Within r2SCAN+rVV10, the reaction Sn-O + H2O → Sn-OH + H-O of one molecule with one Sn-O bond in SnO2 (amorphous) (at one 1.93 Å bond picked for a low transition state, with the attacked Sn bonded to 5 O, and the leaving O to 2 Sn at an angle of 128° to the bond) (remark: this method missed its lab check on reaction energies; a learned potential made the glass; other bonds change too; the search is unsure in glasses with a metal; the attacked bond doesn't fully break) is found to have an energy change on reaction, starting from the free gas and the gas-free glass (negative when favoured) of -1.53 eV.

Within HSE, Pt at the Zr position (PtZr) in monoclinic ZrO2 in No. 14 (charge +2, spin 1, about C1 symmetry, nucleus: Zr with 7 O at 2.05 to 2.28 Å, 3.72 Å from the atom with the most spin) (remark: hardly checked against measurements for such a metal; a lower, rearranged state exists; the isotropic part is numerically unsure by about 3 MHz; the isotropic part lacks core polarization) is found to have a ⁹¹Zr isotropic hyperfine coupling constant of -6.22 MHz.

SiH(CH3)3* → Si(CH3)3* + H* on Mo(110) already carrying 5.3 × 10¹⁴ Br adatoms/cm² (1.12 nm² cell) was studied in RPBE//rev-vdW-DF2 (remark: the layer rearranges into a higher form than its reference, and a lower one may exist; any barrier to entering the layer is left out), where its ETS relative to the gas-phase reactant equals 1.19 eV.

the gas-phase reaction Hf(CH3)2Cp2 + SiH(NH2)3 → HfH(CH3)2Cp + Si(NH2)3(cyclo[CHCHCHCHCH]) (second reactant: a molecular model of a hydride on nitride; surface modeled: silicon nitride) was studied in ωB97X-D3(BJ), where its molar reaction entropy ΔrS at T = 298 K and p = 1 bar equals 52.0 J/(mol K) and its zero-point energy correction to the reaction enthalpy equals -16.6 kJ/mol.

Within LDA on r2SCAN+rVV10 geometries, a free-standing (111) film of 5 cation layers cut from non-polar orthorhombic (Pbcn) Hf0.5Zr0.5O2 (indexed on a 4.9 × 5.7 × 5.2 Å cell, Hf and Zr in alternate planes, in-plane lattice relaxed, with areas as cut, bare) (remark: not checked against measurements) is found to have a bulk energy difference ΔE, parent phase minus monoclinic (P21/c) phase of 194.4 meV per cation.

gaseous Mo(NCMe)2 (name: bis(acetonitrile)molybdenum) was studied in G0W0@ωB97X-D3(BJ)//ωB97X-D3(BJ) (remark: not checked against measurements), where its IE of occupied level 7, numbered from the top with degenerate levels merged equals 11.2 eV, its IE of occupied level 8, numbered from the top with degenerate levels merged equals 11.8 eV, its IE of occupied level 9, numbered from the top with degenerate levels merged equals 12.2 eV, its IE of occupied level 10, numbered from the top with degenerate levels merged equals 12.5 eV, its IE of occupied level 11, numbered from the top with degenerate levels merged equals 13.2 eV and its IE of occupied level 12, numbered from the top with degenerate levels merged equals 13.7 eV.

Ir at the Ni position (IrNi) in NiSi in No. 62 (rich limits set by the pure elements or spontaneous vacancies, ignoring other compounds) was studied in r²SCAN (remark: not checked against measurements), where its Ir impurity formation energy in the Ni-rich limit, referenced to bulk Ir equals -0.57 eV and its Ir impurity formation energy in the Si-rich limit, referenced to bulk Ir equals -1.52 eV.

the reaction 8 Ti(CH3)Cl3(g) + 2 SiH4(g) → TiSi2(s) + 3 TiCl4(g) + 4 TiCl3(g) + 8 CH4(g) was studied in RPBE//rev-vdW-DF2 (remark: this method missed its lab check, putting depositions too far uphill), where its reaction energy (electronic) equals -4.32 eV, its reaction free energy at 200 °C with each gas at 1 bar equals -6.17 eV, its reaction free energy at 300 °C with each gas at 1 bar equals -6.67 eV and its reaction free energy at 400 °C with each gas at 1 bar equals -7.15 eV.

Within r²SCAN, an O atom (neighbours Ga at 1.84 Å (which has 4 O), Zn at 2.04 Å (5 O), Ga at 2.18 Å (5 O), In at 2.27 Å (6 O)) in amorphous In-Ga-Zn oxide (In:Ga:Zn = 1:4:1) (defect-free, quenched sample 5) (remark: not checked against measurements; a learned potential made the glass) is found to have an O 1s binding energy shift without final-state effects, relative to the O average in the defect-free film of -0.43 eV.

The reaction Si-O + H2S → Si-SH + H-O of one molecule with one Si-O bond in H-free amorphous silicon oxycarbide with 9 at.% C (Si42C10O64 model) (at one 1.66 Å bond picked as typical, with the attacked Si bonded to 3 O and 1 C, and the leaving O to 2 Si at an angle of 129° to the bond, in the product) was studied in r2SCAN+rVV10 (remark: the glass is a bond-switching model; other bonds change too), where its Si–O distance for the scissile bond (attacked to departing atom) equals 4.33 Å, its d(Si–S) between the attacked atom and the S from the molecule equals 2.12 Å, its separation of the migrating hydrogen from the molecule-derived sulfur equals 3.47 Å and its r(leaving O···transferred H) equals 0.97 Å.

Within RPBE//rev-vdW-DF2, the reaction Ta(CH3O)4* → Ta(CH3O)3* + CH3O* on N-terminated ε-TaN(10-11) is found to have an ETS − EIS, with the adsorbed reactant as initial state of 0.49 eV.

Within HISS, a germanium vacancy close to the Ge(001)/HfO2 interface (7.5 Å into the Ge from interface 1, the upper (001) face of Ge against HfO2, at a site bonded to 4 Ge) (remark: one site in one model; shallow levels aren't counted; a nearby site is lower; a lower state of another sort isn't counted) is found to have a stable charge state at the Ge VBM of 0.00 e and a thermodynamically stable charge state for EF at the Ge CBM of -3 e.

Rh on Hf's site in monoclinic HfO2 in P21/c (charge +2, spin 3/2, about C1 symmetry) was studied in DD-PBE0 on HSE06 geometries (remark: a lower, rearranged state exists), where its net unpaired spin on all hafnium atoms combined equals -0.03 electrons, its net unpaired spin on all oxygen atoms combined equals 1.90 electrons and its net unpaired spin on all rhodium atoms combined equals 1.13 electrons.

A surface Ga atom (bonded to 5 O; 1.8 Å below the adsorbate-free surface's top heavy atom) beside reacted WF6 (split into F5W (on Ga and O) and F (on Ga)) on bare (010)-oriented β-Ga2O3 surface (coverage 0.73 per nm²) was studied in r2SCAN ΔSCF on r2SCAN+rVV10 geometries (remark: its lab check passed, but had no case like this; the surface is metastable, as it has a lower form; its calibration, in a metal, may not carry over; other products may be lower), where its Ga 2p3/2 BE (vs. E_vac of the adsorbate-free surface, one-point calibration to experiment) equals 1123.49 eV.

Within r²SCAN, F on P's site in zinc-blende GaP in F-43m is found to have a Bader charge of the F atom in charge state -2 of -0.82 e.

The Pt interstitial (Pt(i)) in cubic CeO2 (in the growth that favours it most, with chemical potentials relative to the elements of 0 eV for Pt) was studied in r2SCAN with HSE06 band edges (remark: a lower state may be missing; an unsure finite-size correction; not checked against measurements), where its defect formation energy at the valence band maximum (q = +6) equals -4.54 eV, its defect formation energy at the valence band maximum (q = +5) equals -4.08 eV and its defect formation energy at the valence band maximum (q = +4) equals -3.69 eV.